DFT results

With MACE-MPA-0 (machine-learned potential), we obtain for HfSn₃O₈ (No. 3) an excess enthalpy over a mechanical mixture of Pbcn SnO₂ and Pbcn HfO₂ of 19.41 meV per atom.